1. La4PtNi3 (Pmm2): HISS (remark: doubtful: it relaxed to a cell whose proportions differ from the given one's by over 8%) calculated band-gap energy 0.0 eV
2. tetragonal Ni1 Ru4 Zr5 (P4/mmm), (110)-oriented surface, 9.1 Å film: HISS calculated band-gap energy 0.0 eV
3. TiPtS4 (I41md): mBEEF calculated band-gap energy 0.0 eV
4. BaAg2SiS2Te2 (C2), (100) surface, 17.8 Å film: r²SCAN-L (remark: doubtful: the cells may differ in a second way, such as a distortion that only some of them made, so their differences needn't come from the stated change) calculated band-gap energy 1.3 eV
5. tetragonal Ca2 Ga1 Ge1 Ir2 (P4mm): HSE calculated band-gap energy 0.0 eV
6. Cu1 In2 Ni2, slab model of the (112̄0) surface, about 8 Å thick (on the ordered crystal's own axes), with Sn for the outermost In: HISS calculated band-gap energy 0.0 eV
7. tetragonal Au2 Pd1 Sn1 (I4̄m2): HSE12s calculated band-gap energy 0.0 eV
8. tetragonal Br4 Cs2 I2 Tc1 (I4/mmm), (100)-oriented surface, 7.8 Å film: HSE calculated band-gap energy 0.0 eV
9. monoclinic Al2 Ga3 In1 P6 (C2), (100)-oriented surface, 17.6 Å film: HSE calculated band-gap energy 1.8 eV
10. Cr2Rh3Pt4 (C2/m): TM (remark: not the ground state) calculated band-gap energy 0.0 eV
11. orthorhombic Ag2 Cu1 Ni4 (Cmcm): r²SCAN+rVV10 calculated band-gap energy 0.0 eV
12. monoclinic ordered In₀.₂₅Al₀.₂₅Ga₀.₅As₀.₅P₀.₅ (Pm): r²SCAN0 calculated band-gap energy 2.6 eV
13. tetragonal Ca1 Ge1 Sr1 (P4/nmm): HISS calculated band-gap energy 1.1 eV
14. cubic Cs1 I6 Nb1 Rb1 (F4̄3m): WC calculated band-gap energy 0.0 eV
15. tetragonal Co1 Nb8 (I4/mmm), (100)-oriented surface, 4.8 Å film: HISS calculated band-gap energy 0.0 eV
16. rhombohedral Ca1 O3 Ru1 (R3̄c): HSE12 calculated band-gap energy 0.0 eV; vs experiment: Ca1 O3 Ru1 (Pnma): band gap = 0 eV (a metal, no gap)
17. monoclinic C1 Mn1 O3 (P2/c): vdW-DF-C09 (remark: not the ground state) calculated band-gap energy 1.8 eV
18. orthorhombic C8 Cr2 Mo4 Ti1 W1 (Fmm2): mBEEF calculated band-gap energy 0.0 eV
19. gray As (R-3m), sheet, 4 layers: rVV10 calculated band-gap energy 0.0 eV; vs experiment: bulk As (amorphous): band gap = 1.18 eV (300 K)
20. orthorhombic Ag1 Pt1 Zn7 (Fmm2): HSE calculated band-gap energy 0.0 eV
21. trigonal Al1 Ge1 La1 Pb1 (P3m1): OFR2 calculated band-gap energy 0.0 eV
22. tetragonal ordered In₀.₅Ga₀.₅Te (I4/mcm): r²SCAN calculated band-gap energy 0.0 eV
23. monoclinic La6 Pt1 Se5 (C2/m), (010)-oriented surface, 19.1 Å film: r²SCAN+SOC calculated band-gap energy 0.0 eV
24. tetragonal In1 Ir8 (I4/mmm), (110)-oriented surface, 11.6 Å film: r²SCAN+SOC calculated band-gap energy 0.0 eV
25. Y2ScN3 (P-3m1), (11-20) surface, 10.0 Å film: HSEsol calculated band-gap energy 1.5 eV
26. tetragonal C1 Hf1 N2 Nb2 (I4mm), (110)-oriented surface, 8.9 Å film: HISS calculated band-gap energy 0.0 eV
27. monoclinic I1 Na1 O4 (C2/c), (001)-oriented surface, 11.7 Å film: r²SCAN (remark: doubtful) calculated band-gap energy 2.8 eV
28. tetragonal Co5 Mn1 (P4/mmm), (101)-oriented surface, 11.9 Å film: TASK calculated band-gap energy 0.0 eV
29. Li2MgTiO4 (I-4m2), (100) surface, 4.0 Å film: r²SCAN calculated band-gap energy 4.0 eV
30. monoclinic As2 W1 (C2/m), (010)-oriented surface, 6.6 Å film: GGA-PBEsol calculated band-gap energy 0.0 eV
31. monoclinic ordered Mg₀.₅Zn₀.₅S₀.₅Se₀.₅ (Pm): evGW@r²SCAN calculated band-gap energy 4.0 eV
32. rhombohedral Ni1 Si2 Sr1 (R3̄m): HSE calculated band-gap energy 0.0 eV